GW (G0W0 from PBE) gives AlBN2 [P-6m2] (at 3 GPa) a computed band gap of 3.21 eV.
r2SCAN predicts that HgSeSnTe [Pmm2, no. 25] has a longest distance from Se to its first shell of neighbours of 2.885 Å.
GW (G0W0 from PBE) predicts that cubic perovskite GeO3Ti has a computed smallest direct gap of 3.371 eV.
PBEsol gives ordered ZnS0.5Te0.5 [R3m, no. 160] (biaxial ε_∥ = +0.8%, (0001) plane) a lattice constant a of 4.079 Å, a lattice constant c of 19.76 Å, a density of 5.081 g/cm³, a mean distance to the nearest neighbour of 2.407 Å, a shortest distance from Zn to its first shell of neighbours of 2.311 Å and a longest distance from Zn to its first shell of neighbours of 2.623 Å.
PET-MAD-S 1.6+D3(BJ) (machine-learned potential) gives AsBGaN [P-6m2, no. 187] a shear modulus (Hill average) of 40.41 GPa, a Young's modulus (Hill average) of 102.5 GPa, an elastic constant C11 of 400.8 GPa, an elastic constant C12 of 148.5 GPa, an elastic constant C13 of -1.88 GPa and an elastic constant C33 of 26.10 GPa.
rev-vdW-DF2 predicts that HSi [P-3m1, no. 164] has a mean electron effective mass of 0.31 electron masses.
r2SCAN+rVV10 gives moncheite (PtTe2) (biaxial ε_∥ = -1%, (10-10) plane) a density of states within about 0.2 eV of the Fermi level of 0.402 states/eV per atom.
LDA predicts that ordered CdSe0.8Te0.2 [I-4m2, no. 119] has a volume of 27.9 Å³ per atom.
PBE gives Hf5N6Nb [P-3m1, no. 164] a density of states within about 0.4 eV of the Fermi level of 0.327 states/eV per atom.
PBE gives Fe5Si3 [P63/mcm] (-1% biaxial strain in the (0001) plane) a density of states within about 0.4 eV of the Fermi level of 0.856 states/eV per atom, a spin polarisation near the Fermi level of -43.95 %, a largest spin moment on one atom of 1.816 μB, an energy relative to the unstrained cell of 2.597 meV/atom and a mean in-plane stress, positive in tension of -4.030 GPa. When unstrained Fe5Si3 (D8_8 (Mn5Si3 type), P63/mcm) is measured, the ordered moment is 1.05 μB (for Fe, 0 K, 4d site).
LDA gives orthorhombic GeS [Pnma] a bulk modulus of 45 GPa. Experimentally, GeS (Pnma) has a bulk modulus of 40.7 GPa (alpha-SnS type).
PBEsol predicts that AgNO3 [R3c, no. 161] has an elastic constant C44 of 11.09 GPa, a Poisson's ratio (Hill average) of 0.349, a longitudinal speed of sound in a polycrystal of 3.078 km/s, a transverse speed of sound in a polycrystal of 1.482 km/s and an elastic Debye temperature of 212.6 K.
PET-OMAD-S (machine-learned potential) predicts that Sn3Ge3Si4 [Imm2] (+1.2% biaxial strain in the (100) plane) has an energy relative to the unstrained cell of 2.607 meV/atom and a mean in-plane stress, positive in tension of 1.425 GPa.
PBE+D3(BJ) gives ordered SnSSe0.5Te0.5 [P3m1, no. 156] a volume of 25.2 Å³ per atom.
PBE+D3(BJ) gives AgP2SbSe6 [C2, no. 5] a formation energy of -0.12 eV per atom.
WC gives NiO6Ti2Zn [R3, no. 146] ([1-100] axis strained by -3%, remaining dimensions unchanged) a computed band gap of 1.15 eV.